Calculated properties

When the (11-20) surface of LiScS2 (space group P-6m2) (4.3 Å film) is calculated with DFT (PBE), the E$_{vac}$ − E$_{VBM}$ is 5.54 eV.

When a neutral vacant Si site ($\mathrm{Va_{Si}}$) in 2H-silicon carbide (space group No. 186) (36-atom supercell, Si-rich conditions) is calculated with DFT (PBE), the defect formation energy is 7.50 eV.

We ran DFT (PBEsol) on Li3Cl2I (space group I4/mmm) and found that its volume is 20.1 A^3/atom.

We ran PBE+D3(BJ) on the (10-10) surface of Li2HCl (space group R-3m) (4.8 Å film) and found that its calculated band gap E$_g$ is 3.89 eV.

Experiment gives Se (P3121) a band gap of 1.8 eV (0 K). We ran HSE06@PBE on Se (space group P3121) and found that its calculated largest energy gap near the Fermi level is 1.048 eV and its calculated gap between the highest occupied and lowest unoccupied levels is 1.048 eV.

When a (100) slab of HfSiS (space group No. 129) (5.3 Å slab) is calculated with RPBE, the work function φ is 4.26 eV.

When the (112̄0) surface of Nb₂WCN₂ (space group #156) (film 8.8 angstroms in thickness) is calculated with DFT (PBE), the specific surface energy is 3.02 J/m2.

When a sheet of TaSTe (space group R3m) (4 layers) is calculated with optB86b-vdW (remark: doubtful), the work function φ is 5.05 eV.

We ran SevenNet-l3i5 (machine-learned potential) on MgCd$_2$ZnHg$_2$O$_6$ (space group No. 8) and found that its bulk modulus K is 95 GPa.

We ran PET-OMat-S (machine-learned potential) on SnPb$_2$Mg$_3$Se$_6$ (space group No. 12) and found that its volume is 25.1 A^3/atom.

When ordered Sn$_{0.5}$Ge$_{0.5}$Se$_2$ (space group No. 12) is calculated with PBE+D3(BJ), the average interlayer spacing is 5.932 Å.

When InAlO$_3$ (space group No. 160) is calculated with r2SCAN meta-GGA, the calculated band gap E$_g$ is 2.89 eV.

We ran optB88-vdW on an ultrathin sheet of beta-vanadia (1-layer-thick film) (remark: doubtful) and found that its harmonic mean of the directional hole effective masses is 4.219 mₑ.

We ran DFT (PBE) on a (11$\bar{2}$0) slab of ordered Cd$_{0.5}$Zn$_{0.5}$Se (space group No. 156) (8.2 Å slab) and found that its E$_{vac}$ − E$_{VBM}$ is 5.83 eV.

When CoNiCdGe (space group No. 99) is calculated with DFT (PBEsol), the volume is 13.2 A^3/atom.

We ran DFT (PBEsol) on a neutral P-on-As antisite ($\mathrm{P_{As}}$) (site 3 of 3) in Ga$_8$PAs$_6$Sb (space group No. 25) (periodic cell with 32 atoms) and found that its calculated largest energy gap near the Fermi level is 0.353 eV and its calculated gap between the highest occupied and lowest unoccupied levels is 0.353 eV.